Computed values

Ca$_{2}$TiTaN$_{4}$ [P2/m] / r2SCAN / bulk resistivity times mean free path along the axis where the product is largest: 18.2 ×10⁻¹⁶ Ω m²
Cs$_{2}$BeSnTe$_{4}$ [Fddd] / r2SCAN+rVV10 / mean Cs Bader volume: 41.7 Å^3 / mean Be Bader volume: 3.3 Å^3 / mean Sn Bader volume: 24.5 Å^3 / mean Te Bader volume: 52.9 Å^3
HfRhCu$_{2}$ [I4/mmm] / r2SCAN / per-atom electron population of the occupied Hf(5d) states: 3.1 / DOS-weighted average of E − E$_{F}$ over occupied Hf 5d states: -3.39 eV / per-atom electron population of the occupied Rh(4d) states: 8.4 / DOS-weighted average of E − E$_{F}$ over occupied Rh 4d states: -3.10 eV / per-atom electron population of the occupied Cu(3d) states: 9.7 / DOS-weighted average of E − E$_{F}$ over occupied Cu 3d states: -3.35 eV
YAu$_{2}$Ga$_{2}$ [P4/nmm] / r2SCAN / average Bader charge of Y: 1.80 e / average Bader charge of Au: -1.22 e / average Bader charge of Ga: 0.32 e
ScMg$_{2}$Pd [Cmcm] / r2SCAN / G: 23.9 GPa / E-modulus: 64.4 GPa / Poisson's coefficient ν: 0.34 / D$_{calc}$: 4.12 g/cm^3 / bulk modulus: 68.9 GPa / universal anisotropy index A^U: 2.7
h-TiAl$_{2}$ / r2SCAN / elastic stiffness constant C$_{11}$: 217 GPa / elastic stiffness constant C$_{12}$: 63.4 GPa / elastic stiffness constant C$_{13}$: 73.2 GPa / elastic stiffness constant C$_{22}$: 229 GPa / elastic stiffness constant C$_{23}$: 65.8 GPa / elastic stiffness constant C$_{33}$: 208 GPa
Sr2CeThN4 [P2/m] / r2SCAN / b-axis hole effective mass: 0.84 m_0 / effective mass of holes at 8° to the bc-plane normal: 0.94 m_0 / effective mass of holes at 8° to the c-axis: 1.8 m_0
alpha-Ti(HAsO$_{4}$)$_{2}$·H$_{2}$O / r2SCAN+rVV10 / in-plane conduction-band effective mass: 2.5 m_0 / electron effective mass m$_{n}$* (density of states): 7.4 m_0 / effective density of states for electrons at T = 300 K: 5.1e+20 cm^-3 / splitting between the lowest and second-lowest conduction bands: 0.00 eV / hole mass: 17 m_0 / in-plane hole effective mass m*$_{h}$,∥: 13 m_0
Rb$_{2}$VCl$_{5}$ [Fmm2] / r2SCAN+SOC / magnetocrystalline anisotropy energy per unit volume: 0.017 MJ/m³ / magnetocrystalline anisotropy (MCA): 0.026 meV per magnetic atom
Y$_{2}$Bi [I4/mmm] / r2SCAN+rVV10 / interband imaginary permittivity ε″ at 0.5 eV: 28 / interband imaginary permittivity ε″ at 0.75 eV: 20 / interband imaginary permittivity ε″ at 1 eV: 18 / interband imaginary permittivity ε″ at 1.25 eV: 14 / interband imaginary permittivity ε″ at 1.5 eV: 11 / interband imaginary permittivity ε″ at 2 eV: 9.0
K2Tl3AgBr6 [C2/m] / r2SCAN+rVV10 / effective mass of holes in the [101] direction: 0.83 m_0 / b-axis hole effective mass: 7.2 m_0 / hole mass along an axis tilted 2° from [10$\bar{1}$]: 28 m_0
YScNi$_{4}$ [F$\bar{4}$3m] / r2SCAN (remark: metallic, and in good metals electrons carry most of the heat) / bulk modulus divided by modulus of rigidity: 2.49 / longitudinal sound velocity v$_{L}$: 5.49 km/s / transverse elastic wave velocity v$_{t}$: 2.81 km/s / Debye sound velocity v$_{D}$: 3.14 km/s / θ$_{Debye}$: 386 K / minimum phonon thermal conductivity: 1.1 W/(m K)